rhombohedral silver indium selenide (AgInSe<sub>2</sub>) (R-3m), sheared by +2.4% between the [0001] and [11-20] axes; DFT (PBEsol); density of states within about 0.2 eV of the Fermi energy: 0.346 states/eV per atom; Fermi-surface average of v<sub>F</sub>: 4.599 10⁵ m/s; ΔE vs. the undeformed cell: 0.462 meV atom⁻¹; shear stress τ: 0.388 GPa
TaCo4Cu (F-43m), +4.5% biaxial strain in the (001) plane; DFT-LDA; density of states within about 0.2 eV of the Fermi energy: 1.365 states/eV per atom; spin polarization P close to the Fermi level: -54.71 %; maximum spin magnetic moment on a single atom: 0.874 Bohr magnetons
tetragonal Al<sub>3</sub>Cd<sub>4</sub>MgBa<sub>2</sub> (P-4m2); r2SCAN meta-GGA; density of states within about 0.2 eV of the Fermi energy: 0.560 states/eV per atom
tetragonal Ga<sub>2</sub>NiCo<sub>2</sub>AuFe<sub>2</sub> (P-4m2); AM05+SOC; density of states within about 0.2 eV of the Fermi energy: 0.782 states/eV per atom; maximum spin magnetic moment on a single atom: 2.651 Bohr magnetons; maximum magnitude of the site-projected orbital moment: 0.058 Bohr magnetons
rhombohedral CuCo<sub>3</sub>Nb<sub>2</sub> (R-3m); r²SCAN+SOC; density of states within about 0.2 eV of the Fermi energy: 1.245 states/eV per atom
Ti3V2N4 (C2/m), at 12 GPa; r²SCAN+rVV10; density of states within about 0.2 eV of the Fermi energy: 0.253 states/eV per atom
orthorhombic NiPtFe<sub>3</sub>V (Pmm2), P = 2.5 GPa; r2SCAN meta-GGA (remark: doubtful); density of states within about 0.2 eV of the Fermi energy: 0.702 states/eV per atom; spin polarization P close to the Fermi level: -47.28 %; maximum spin magnetic moment on a single atom: 2.947 Bohr magnetons
KCu4S3 (P4/mmm), +1% biaxial strain in the (001) plane; DFT-LDA; density of states within about 0.2 eV of the Fermi energy: 0.496 states/eV per atom
monoclinic Hg<sub>2</sub>Cd<sub>2</sub>MgTe<sub>5</sub> (C2/m); OFR2; density of states within about 0.2 eV of the Fermi energy: 0.443 states/eV per atom
CaTcF6 (R-3), -2% biaxial strain in the (0001) plane; DFT-LDA (remark: doubtful: the average over energy may be far from the value at the Fermi level itself, and can even change the other way); density of states within about 0.2 eV of the Fermi energy: 1.853 states/eV per atom
tetragonal SnZn<sub>3</sub>Ir<sub>4</sub> (I4/mmm); r2SCAN meta-GGA; density of states within about 0.2 eV of the Fermi energy: 0.239 states/eV per atom
tetragonal Pd<sub>2</sub>Pt<sub>2</sub>Ba<sub>2</sub>P<sub>3</sub> (I-4m2); DFT (PBEsol); density of states within about 0.2 eV of the Fermi energy: 0.451 states/eV per atom
tetragonal PbCoRh<sub>2</sub> (I4/mmm), sheared by +3% between the [001] and [100] axes; DFT (PBEsol); density of states within about 0.2 eV of the Fermi energy: 1.106 states/eV per atom; Fermi-surface average of v<sub>F</sub>: 2.501 10⁵ m/s; spin polarization P close to the Fermi level: -54.77 %; maximum spin magnetic moment on a single atom: 1.758 Bohr magnetons; ΔE vs. the undeformed cell: 3.700 meV atom⁻¹; shear stress τ: 2.634 GPa
TiTaNiGa5 (P4/mmm), on the lattice of TiTaNiAl5; vdW-DF; density of states within about 0.2 eV of the Fermi energy: 0.788 states/eV per atom; spin polarization P close to the Fermi level: -3.20 %; maximum spin magnetic moment on a single atom: 0.265 Bohr magnetons
cubic Sc<sub>6</sub>Mg<sub>2</sub>O (Fm-3m), (001) in-plane biaxial strain of -1.2%; AM05; density of states within about 0.2 eV of the Fermi energy: 1.096 states/eV per atom
Rb2N2F (C2/m); DFT (PBEsol); density of states within about 0.2 eV of the Fermi energy: 0.477 states/eV per atom